Calculated properties

According to DFT-r2SCAN, wurtzite GaN with Zn on 16.7% of the cation sites and Hf on 16.7% of the cation sites ((0001) film at +2% biaxial strain, one quasi-random Ga32Zn8Hf8N48 cell, single domain) (remark: not checked against measurements) has a piezoelectric constant e33 of 2.10 C/m², a piezoelectric constant e31 of -0.29 C/m², a piezoelectric constant e15 of -0.14 C/m² and a piezoelectric constant e31,f of a clamped film of -1.22 C/m². According to r2SCAN+rVV10, wurtzite GaN with 25% Sc on the cation sublattice ((0001) film, equibiaxial strain +1%, one SQS realization (Ga36Sc12N48), single polarization domain) (remark: not checked against measurements) has a piezoelectric constant e33 of 1.80 C/m², a piezoelectric constant e31 of -0.47 C/m², a piezoelectric constant e15 of -0.22 C/m² and a piezoelectric constant e31,f of a clamped film of -1.32 C/m². According to DFT-r2SCAN, Ba/Ta co-substituted Pca2₁ Hf0.5Zr0.5O2 (Ba on 6.25% of cation sites, Ta on 12.5% of cation sites) (no applied stress, random alloy modelled by one Hf13Zr13Ta4Ba2O64 SQS, single-domain, axis convention: 1 the longest axis, 3 parallel to P on the fluorite-referenced branch) (remark: not checked against measurements) has a piezoelectric constant e33 of -1.63 C/m², a piezoelectric constant e31 of -2.85 C/m², a piezoelectric constant e32 of -2.30 C/m², a piezoelectric constant e15 of -0.42 C/m² and a piezoelectric constant e24 of 0.54 C/m². At the DFT-HSE06 level, calcium- and titanium-codoped wurtzite GaN, with 12.5% and 12.5% of cation sites occupied, respectively (unstressed single-domain crystal, disorder represented by a single Ga36Ca6Ti6N48 quasirandom cell) (remark: not checked against measurements) shows a piezoelectric constant e33 of 1.08 C/m², a piezoelectric constant e31 of -0.34 C/m², a piezoelectric constant e15 of -0.23 C/m² and a piezoelectric constant e31,f of a clamped film of -0.75 C/m². At the r2SCAN+rVV10 level, polar orthorhombic (Pca21) HfO2 with Gd on 12.5% of the cation sites and compensating vacancies on 3.12% of the O sites ((111) film at +2% biaxial strain, one quasi-random Hf28Gd4O62 cell, single domain, axis 1 the long one and 3 along the polarization as counted from fluorite) (remark: not checked against measurements; functionals disagree widely) shows a piezoelectric constant e33 of -0.93 C/m². At the r2SCAN+rVV10 level, Ga-substituted polar orthorhombic ZrO2 with Ga on 6.25% of cation sites and 1.56% of the O sites vacant to compensate it (no applied stress, random alloy modelled by one Zr30Ga2O63 SQS, single-domain, axis convention: 1 the longest axis, 3 parallel to P on the fluorite-referenced branch) (remark: not checked against measurements) shows a piezoelectric constant e33 of -1.33 C/m², a piezoelectric constant e31 of -1.30 C/m², a piezoelectric constant e32 of -2.01 C/m², a piezoelectric constant e15 of -0.20 C/m² and a piezoelectric constant e24 of 1.00 C/m². At the DFT-HSE06 level, zinc- and zirconium-codoped wurtzite GaN, with 25% and 25% of cation sites occupied, respectively (unstressed single-domain crystal, disorder represented by a single Ga24Zn12Zr12N48 quasirandom cell) (remark: not checked against measurements) shows a piezoelectric constant e33 of 2.63 C/m², a piezoelectric constant e31 of -0.52 C/m², a piezoelectric constant e15 of -0.24 C/m² and a piezoelectric constant e31,f of a clamped film of -2.01 C/m². At the DFT-r2SCAN level, wurtzite ZnO with 25% Ca on the cation sublattice ((0001) film, equibiaxial strain +1%, one SQS realization (Zn36Ca12O48), single polarization domain) (remark: not checked against measurements) shows a piezoelectric constant e33 of 1.85 C/m², a piezoelectric constant e31 of -0.56 C/m², a piezoelectric constant e15 of -0.37 C/m² and a piezoelectric constant e31,f of a clamped film of -1.92 C/m². At the DFT-HSE06 level, zinc- and titanium-codoped wurtzite Al0.67Sc0.33N, with 8.33% and 8.33% of cation sites occupied, respectively (unstressed single-domain crystal, disorder represented by a single Al24Sc16Ti4Zn4N48 quasirandom cell) (remark: not checked against measurements; functionals disagree widely) shows a piezoelectric constant e33 of 2.99 C/m². At the DFT-HSE06 level, Tm-substituted polar orthorhombic ZrO2 with Tm on 12.5% of cation sites and 3.12% of the O sites vacant to compensate it (no applied stress, random alloy modelled by one Zr28Tm4O62 SQS, single-domain, axis convention: 1 the longest axis, 3 parallel to P on the fluorite-referenced branch) (remark: not checked against measurements; the polar phase is strongly distorted; functionals disagree widely) shows a piezoelectric constant e33 of 0.18 C/m². At the r2SCAN+rVV10 level, wurtzite AlN with 33.3% Gd on the cation sublattice (unstressed single-domain crystal, disorder represented by a single Al32Gd16N48 quasirandom cell) (remark: not checked against measurements) shows a piezoelectric constant e33 of 1.81 C/m², a piezoelectric constant e31 of -0.78 C/m², a piezoelectric constant e15 of -0.47 C/m² and a piezoelectric constant e31,f of a clamped film of -1.69 C/m². According to r2SCAN+rVV10, Yb-substituted polar orthorhombic Hf0.5Zr0.5O2 with Yb on 6.25% of cation sites and 1.56% of the O sites vacant to compensate it (no applied stress, random alloy modelled by one Hf15Zr15Yb2O63 SQS, single-domain, axis convention: 1 the longest axis, 3 parallel to P on the fluorite-referenced branch) (remark: not checked against measurements) has a piezoelectric constant e33 of -1.37 C/m², a piezoelectric constant e31 of -1.25 C/m², a piezoelectric constant e32 of -1.53 C/m², a piezoelectric constant e15 of -0.17 C/m² and a piezoelectric constant e24 of 0.66 C/m². At the DFT-HSE06 level, Y-substituted polar orthorhombic Hf0.5Zr0.5O2 with Y on 6.25% of cation sites and 1.56% of the O sites vacant to compensate it (no applied stress, random alloy modelled by one Hf15Zr15Y2O63 SQS, single-domain, axis convention: 1 the longest axis, 3 parallel to P on the fluorite-referenced branch) (remark: not checked against measurements) shows a piezoelectric constant e33 of -1.19 C/m², a piezoelectric constant e31 of -1.58 C/m², a piezoelectric constant e32 of -1.47 C/m², a piezoelectric constant e15 of -0.26 C/m² and a piezoelectric constant e24 of 0.56 C/m². At the DFT-r2SCAN level, wurtzite Al0.67Sc0.33N with 16.7% B on the cation sublattice ((0001) film, equibiaxial strain -2%, one SQS realization (Al24Sc16B8N48), single polarization domain) (remark: not checked against measurements) shows a piezoelectric constant e33 of 1.62 C/m², a piezoelectric constant e31 of -0.69 C/m², a piezoelectric constant e15 of -0.33 C/m² and a piezoelectric constant e31,f of a clamped film of -1.51 C/m². According to DFT-HSE06, wurtzite AlN with substitutional Be on 6.25% of cations, charge-compensated by N vacancies on 2.08% of the N sublattice (unstressed single-domain crystal, disorder represented by a single Al45Be3N47 quasirandom cell) (remark: not checked against measurements) has a piezoelectric constant e33 of 1.54 C/m², a piezoelectric constant e31 of -0.53 C/m², a piezoelectric constant e15 of -0.28 C/m² and a piezoelectric constant e31,f of a clamped film of -1.00 C/m². At the DFT-HSE06 level, polar orthorhombic (Pca21) HfO2 with uncompensated vacancies on 4.69% of the O sites (stress-free, Hf32O61 cell, single domain, axis 1 the long one and 3 along the polarization as counted from fluorite) (remark: not checked against measurements) shows a piezoelectric constant e33 of -1.57 C/m², a piezoelectric constant e31 of -1.58 C/m², a piezoelectric constant e32 of -1.33 C/m², a piezoelectric constant e15 of -0.22 C/m² and a piezoelectric constant e24 of 0.57 C/m². At the DFT-PBEsol level, wurtzite GaN in which Zn replaces 2.08% of the cations and O replaces 2.08% of the anions (unstressed single-domain crystal, disorder represented by a single Ga47ZnN47O quasirandom cell) (remark: not checked against measurements) shows a piezoelectric constant e33 of 0.76 C/m², a piezoelectric constant e31 of -0.42 C/m², a piezoelectric constant e15 of -0.29 C/m² and a piezoelectric constant e31,f of a clamped film of -0.61 C/m². According to DFT-PBEsol, cation–anion codoped Pca2₁ HfO2 (Sc on 12.5% of cation sites, F on 6.25% of anion sites) (no applied stress, random alloy modelled by one Hf28Sc4O60F4 SQS, single-domain, axis convention: 1 the longest axis, 3 parallel to P on the fluorite-referenced branch) (remark: not checked against measurements) has a piezoelectric constant e33 of -1.13 C/m², a piezoelectric constant e31 of -1.46 C/m², a piezoelectric constant e32 of -1.35 C/m², a piezoelectric constant e15 of -0.27 C/m² and a piezoelectric constant e24 of 0.54 C/m². According to DFT-PBEsol, Ba/W co-substituted Pca2₁ ZrO2 (Ba on 6.25% of cation sites, W on 6.25% of cation sites) (no applied stress, random alloy modelled by one Zr28Ba2W2O64 SQS, single-domain, axis convention: 1 the longest axis, 3 parallel to P on the fluorite-referenced branch) (remark: not checked against measurements; functionals disagree widely) has a piezoelectric constant e33 of -2.64 C/m². According to DFT-HSE06, w-Zn0.67Mg0.33O with 4.17% Sc and 2.08% compensating vacancies on the cation sublattice (unstressed single-domain crystal, disorder represented by a single Zn29Mg16Sc2O48 quasirandom cell) (remark: not checked against measurements; functionals disagree widely) has a piezoelectric constant e33 of 2.46 C/m². According to r2SCAN+rVV10, polar o-Hf0.5Zr0.5O2 with 6.25% of the cations replaced by Ge (single-domain (111) epitaxial film at +1% in-plane biaxial strain, single Hf15Zr15Ge2O64 SQS, 1 ∥ long axis, 3 ∥ polarization defined relative to the fluorite phase) (remark: not checked against measurements) has a piezoelectric constant e33 of -1.89 C/m², a piezoelectric constant e31 of -2.86 C/m², a piezoelectric constant e32 of -1.93 C/m², a piezoelectric constant e15 of -0.56 C/m² and a piezoelectric constant e24 of 0.72 C/m². According to DFT-r2SCAN, Sc/W co-substituted Pca2₁ Hf0.5Zr0.5O2 (Sc on 6.25% of cation sites, W on 3.12% of cation sites) (no applied stress, random alloy modelled by one Zr15Hf14Sc2WO64 SQS, single-domain, axis convention: 1 the longest axis, 3 parallel to P on the fluorite-referenced branch) (remark: not checked against measurements) has a piezoelectric constant e33 of -1.50 C/m², a piezoelectric constant e31 of -2.31 C/m², a piezoelectric constant e32 of -1.78 C/m², a piezoelectric constant e15 of -0.37 C/m² and a piezoelectric constant e24 of 0.65 C/m². At the DFT-HSE06 level, wurtzite Zn0.67Mg0.33O with 8.33% Be on the cation sublattice (unstressed single-domain crystal, disorder represented by a single Zn28Mg16Be4O48 quasirandom cell) (remark: not checked against measurements) shows a piezoelectric constant e33 of 1.34 C/m², a piezoelectric constant e31 of -0.56 C/m², a piezoelectric constant e15 of -0.37 C/m² and a piezoelectric constant e31,f of a clamped film of -1.24 C/m². At the DFT-r2SCAN level, polar orthorhombic (Pca21) HfO2 ((001) film, equibiaxial strain +3%, single domain, long axis labelled 1, polarization axis labelled 3 with its sense taken from the fluorite parent) (remark: not checked against measurements) shows a piezoelectric constant e33 of -2.70 C/m², a piezoelectric constant e31 of -5.03 C/m², a piezoelectric constant e32 of -2.48 C/m², a piezoelectric constant e15 of -1.00 C/m² and a piezoelectric constant e24 of 0.13 C/m².